[one-shot HSE06 on r2SCAN+rVV10 orbitals and geometries] (10-10)-cut slab of B4 (wurtzite, P63mc) AlN with 6 cationic layers and vacuum on both sides, 2×1 in-plane cell, uptake of 4 H2O per face per 31 Å² (remark: not checked against measurements): formation energy from bulk wurtzite (P63mc) and free H2O molecules at 0 K = -371.3 meV per cation
[one-shot HSE06 on r2SCAN+rVV10 orbitals and geometries] (10-10)-cut slab of B4 (wurtzite, P63mc) GaN with 6 cationic layers and vacuum on both sides, 2×1 in-plane cell, uptake of 2 H2O per face per 33 Å² (remark: not checked against measurements): formation energy from bulk wurtzite (P63mc) and free H2O molecules at 0 K = -82.0 meV per cation
[r2SCAN on r2SCAN+rVV10 geometries] (11-20)-cut slab of B4 (wurtzite, P63mc) ZnO with 10 cationic layers and vacuum on both sides, surface loading of 3 H2O for every 29 Å² of each face (remark: not checked against measurements): formation energy from bulk wurtzite (P63mc) and free H2O molecules at 0 K = -95.8 meV per cation